Task: estimate the HSE06 hybrid DFT result for ordered In<sub>0.5</sub>Al<sub>0.5</sub>P<sub>0.75</sub>Sb<sub>0.25</sub> (Cm).
Answer: lattice parameter along the a axis 13.64 angstrom, length of lattice vector b 4.113 angstrom, cell length c 7.194 angstrom, ρ 4.166 g cm⁻³, mean nearest-neighbor separation 2.462 angstrom and mean interatomic distance between phosphorus and its 4 nearest neighbouring atoms 2.478 angstrom

Q: What does r2SCAN meta-GGA give for Mo4C3 (R3m)?
A: The formation energy per atom is -0.02 eV atom⁻¹.

Task: estimate the DFT (PBEsol) result for a thin (100)-oriented layer of ruthenium diboride (about 10 Å thick).
Answer: DOS near E<sub>F</sub> (about ±0.2 eV) 0.282 states/eV per atom

Task: estimate the r2SCAN meta-GGA result for the (100) surface of Ag2B2SSe3 (C2) (9.0 Å film).
Answer: calculated smallest direct gap 2.006 eV